amorphous InGaZnO4 with OH (rearranged, 6.9 HCl adsorbed per nm²), surface unit cell of 1.16 nm² / r2SCAN+rVV10 (remark: a rebuilt layer, which a real surface needn't reach; from a provisional projection; one patch of a glass that a learned potential made) / mean ICOHP of the intact back bonds to Ga, In, Zn before the modification (surface O bonded to 1 H of the added atoms) -5.25 eV / mean ICOHP of the intact back bonds to Ga, In, Zn after the modification (surface O bonded to 1 H of the added atoms) -4.26 eV